DFT results

## reaction MoO2(acac)2* + O* → MoO2(acac)* + CH3C(O)2CHC(CH3)O* on Mo(110), acac: acetylacetonate
rev-vdW-DF2 results
remark: this method missed its lab check; the saddle has no imaginary mode on a rigid slab
activation barrier with respect to the separately adsorbed reactants: 1.61 eV

## cyclo[C(CHCH$_{2}$)CH(O)CHCHCHCH]_ad + O_ad → cyclo[C(CHCH)CH(O)CHCHCHCH]_ad + OH_ad on the (10$\bar{1}$5) surface of Ru
RPBE//rev-vdW-DF2 results
activation barrier with respect to the separately adsorbed reactants: 2.08 eV

## Rh(C$_{2}$H$_{5}$)(PF$_{3}$)$_{2}$* + H* -> Rh(PF$_{3}$)$_{2}$* + C$_{2}$H$_{6}$* on Al/Rh-terminated RhAl (110)
RPBE//rev-vdW-DF2 results
activation barrier with respect to the separately adsorbed reactants: 0.35 eV

## cyclo[CCCH$_{2}$CH$_{2}$CCHCH$_{2}$CH]_ad + O_ad → cyclo[CCCH$_{2}$CHCCHCH$_{2}$CH]_ad + OH_ad on the (111) surface of Ir
r2SCAN+rVV10//rev-vdW-DF2 results
remark: the same calculation in rev-vdW-DF2 missed its lab check; the barrier may be too low, as DFT didn't follow the whole path
activation barrier with respect to the separately adsorbed reactants: 1.61 eV

## cyclo[C(CHCH$_{3}$)CHCHCHCH]_ad + O_ad → cyclo[C(CHCH$_{2}$)CHCHCHCH]_ad + OH_ad on the (111) surface of Rh
optB88-vdW//rev-vdW-DF2 results
remark: the same calculation in rev-vdW-DF2 missed its lab check
activation barrier with respect to the separately adsorbed reactants: 1.44 eV